monoclinic SiAs₂O₇ [P2₁/c, monoclinic] by PBE -> hole mass (harmonic mean over directions) 2.396 m_e
rhombohedral Sb₂S₃ [R3̄m, rhombohedral], freestanding sheet, 3L by optB88-vdW -> hole mass (harmonic mean over directions) 1.271 m_e
monoclinic ScGaY₂N₄ [Pm, monoclinic] by r²SCAN+D3(BJ) (remark: doubtful) -> hole mass (harmonic mean over directions) 1.429 m_e
cubic Sr₃AsBr₃ [Pm3̄m, cubic] by PBEsol -> hole mass (harmonic mean over directions) 0.339 m_e, shear modulus (Hill average) 20.20 GPa, Young's modulus (Hill average) 50.23 GPa, elastic constant C11 80.66 GPa, elastic constant C12 8.53 GPa, elastic constant C44 13.42 GPa